Q: What does r2SCAN give for monoclinic FeNbO₄ (P2/c, #13) (biaxially strained by -2% in the (001) plane)?
A: The longest Nb bond length in the first coordination shell is 2.132 Å and the strain component in the direction normal to (001) is 1.780 %.